{"formula": "KHfS2F", "sg": "P21/m", "case": "V on Hf's site, in the growth that favours it most", "xc": "r2SCAN with HSE06 band edges", "formation energy with the Fermi level at midgap [eV]": 0.92}
{"formula": "rock-salt SrO", "sg": "Fm-3m", "case": "Gd on Sr's site, in the growth that favours it most", "xc": "r2SCAN with HSE06 band edges", "remark": "further charges may be stable", "formation energy with the Fermi level at midgap [eV]": -1.60}
{"formula": "Ba2LaTaO6", "sg": "P21/c", "case": "La on Ta's site, in the growth that favours it most", "xc": "r2SCAN with HSE06 band edges", "remark": "further charges may be stable", "formation energy with the Fermi level at midgap [eV]": 0.57}
{"formula": "Hf3SiO8", "sg": "I-42m", "case": "N substitutional on O, site 8i at 0.2 0.2 0.42, in the growth that favours it most", "xc": "r2SCAN with HSE06 band edges", "formation energy with the Fermi level at midgap [eV]": 1.19}
{"formula": "2H-BaNiO3", "sg": "P63/mmc", "case": "Y on Ba's site, in the growth that favours it most", "xc": "r2SCAN with HSE06 band edges", "remark": "further charges may be stable", "formation energy with the Fermi level at midgap [eV]": 1.45}
{"formula": "Hf3ZrO8", "sg": "I-42m", "case": "N on O's site, site 8i at 0.25 0.25 0.1, in the growth that favours it most", "xc": "r2SCAN with HSE06 band edges", "remark": "further charges may be stable", "formation energy with the Fermi level at midgap [eV]": 1.18}
{"formula": "periclase (MgO)", "case": "Hf substitutional on Mg, in the growth that favours it most", "xc": "r2SCAN with HSE06 band edges", "formation energy with the Fermi level at midgap [eV]": -0.84}
{"formula": "Ca2HfO4", "sg": "Pbam", "case": "antisite Ca on the Hf sublattice, in the growth that favours it most", "xc": "r2SCAN with HSE06 band edges", "remark": "further charges may be stable", "formation energy with the Fermi level at midgap [eV]": -0.17}
{"formula": "triclinic WO3", "sg": "P-1", "case": "Mo on W's site, site 2i at 0.26 0.03 0.78, in the growth that favours it most", "xc": "r2SCAN with HSE06 band edges", "formation energy with the Fermi level at midgap [eV]": 0.06}
{"formula": "BiSnSbO6", "sg": "P312", "case": "W substitutional on Sb, in the growth that favours it most", "xc": "r2SCAN with HSE06 band edges", "remark": "further charges may be stable", "formation energy with the Fermi level at midgap [eV]": 0.48}
{"formula": "BiAsO4", "sg": "P21/c", "case": "W on As's site, in the growth that favours it most", "xc": "r2SCAN with HSE06 band edges", "formation energy with the Fermi level at midgap [eV]": 0.29}
{"formula": "double perovskite Ba2MgWO6", "case": "F substitutional on O, in the growth that favours it most", "xc": "r2SCAN with HSE06 band edges", "remark": "further charges may be stable", "formation energy with the Fermi level at midgap [eV]": -0.70}
{"formula": "inverse spinel Mg2SnO4", "sg": "Imma", "case": "Sb substitutional on Sn, in the growth that favours it most", "xc": "r2SCAN with HSE06 band edges", "remark": "further charges may be stable", "formation energy with the Fermi level at midgap [eV]": -0.64}
{"formula": "Sr6ZrO8", "sg": "Fm-3m", "case": "Cl substitutional on O, site 24e at 0.21 0 0, in the growth that favours it most", "xc": "r2SCAN with HSE06 band edges", "remark": "further charges may be stable", "formation energy with the Fermi level at midgap [eV]": -0.66}
{"formula": "Lu2Ti4O11", "sg": "C2/c", "case": "Nb substitutional on Ti, site 8f at 0.03 0.48 0.4, in the growth that favours it most", "xc": "r2SCAN with HSE06 band edges", "formation energy with the Fermi level at midgap [eV]": -1.02}
{"formula": "K3NaTh2O6", "sg": "C2/c", "case": "Nb substitutional on Th, site 4e at 0 0.25 0.25, in the growth that favours it most", "xc": "r2SCAN with HSE06 band edges", "formation energy with the Fermi level at midgap [eV]": 0.31}
{"formula": "ordered Sn0.125Ge0.875Te", "sg": "R3m", "case": "In substitutional on Sn, in the growth that favours it most", "xc": "r2SCAN+rVV10 with HSE06 band edges", "formation energy with the Fermi level at midgap [eV]": 0.21}
{"formula": "ZnInGaO4", "sg": "R3m", "case": "Ta substitutional on Ga, in the growth that favours it most", "xc": "r2SCAN with HSE06 band edges", "remark": "further charges may be stable", "formation energy with the Fermi level at midgap [eV]": -1.17}
{"formula": "NbOF3", "sg": "Cmcm", "case": "W on Nb's site, in the growth that favours it most", "xc": "r2SCAN+rVV10 with HSE06 band edges", "remark": "further charges may be stable", "formation energy with the Fermi level at midgap [eV]": -1.96}
{"formula": "PbUO2(SeO3)2", "sg": "Pmc21", "case": "Nb substitutional on U, in the growth that favours it most", "xc": "r2SCAN with HSE06 band edges", "formation energy with the Fermi level at midgap [eV]": 1.97}
{"formula": "Sr3Sc2O6", "sg": "I4/mmm", "case": "Sc self-interstitial, in the growth that favours it most", "xc": "r2SCAN with HSE06 band edges", "remark": "further charges may be stable", "formation energy with the Fermi level at midgap [eV]": -0.90}
{"formula": "AlVO4", "sg": "C2/m", "case": "Si substitutional on vanadium, in the growth that favours it most", "xc": "r2SCAN with HSE06 band edges", "remark": "further charges may be stable", "formation energy with the Fermi level at midgap [eV]": 2.42}
{"formula": "Ba3W2O9", "sg": "R-3c", "case": "Pm substitutional on Ba, in the growth that favours it most", "xc": "r2SCAN with HSE06 band edges", "formation energy with the Fermi level at midgap [eV]": 0.59}
{"formula": "rutile SnO2", "sg": "P42/mnm", "case": "Cr on Sn's site, in the growth that favours it most", "xc": "r2SCAN with HSE06 band edges", "formation energy with the Fermi level at midgap [eV]": 0.92}
{"formula": "LuBiO3", "sg": "C2/c", "case": "O self-interstitial, in the growth that favours it most", "xc": "r2SCAN with HSE06 band edges", "formation energy with the Fermi level at midgap [eV]": 1.08}
{"formula": "ordered Sr0.75Ca0.25O", "sg": "Cmmm", "case": "Ca self-interstitial, in the growth that favours it most", "xc": "r2SCAN with HSE06 band edges", "remark": "further charges may be stable", "formation energy with the Fermi level at midgap [eV]": 1.70}
{"formula": "ZrCuSiAs-type LaZnAsO", "sg": "P4/nmm", "case": "Zr on La's site, in the growth that favours it most", "xc": "r2SCAN with HSE06 band edges", "remark": "further charges may be stable", "formation energy with the Fermi level at midgap [eV]": 0.46}
{"formula": "β-PbO", "case": "La substitutional on Pb, in the growth that favours it most", "xc": "r2SCAN+rVV10 with HSE06 band edges", "formation energy with the Fermi level at midgap [eV]": 0.73}
{"formula": "fluoborite (Mg3(BO3)F3)", "case": "antisite O on the F sublattice, in the growth that favours it most", "xc": "r2SCAN with HSE06 band edges", "formation energy with the Fermi level at midgap [eV]": 1.24}
{"formula": "Al2GeO4F2", "sg": "Pnma", "case": "Cr substitutional on Al, in the growth that favours it most", "xc": "r2SCAN with HSE06 band edges", "remark": "further charges may be stable", "formation energy with the Fermi level at midgap [eV]": 0.10}
{"formula": "MgCd2ZnO4", "sg": "Imma", "case": "Li on Cd's site, site 4a at 0 0 0, in the growth that favours it most", "xc": "r2SCAN with HSE06 band edges", "remark": "further charges may be stable", "formation energy with the Fermi level at midgap [eV]": 0.56}
{"formula": "As2O5", "sg": "P41212", "case": "W substitutional on As, site 4a at 0.1 0.1 0, in equilibrium with the phases into which the crystal would decompose", "xc": "r2SCAN with HSE06 band edges", "remark": "further charges may be stable", "formation energy with the Fermi level at midgap [eV]": -0.02}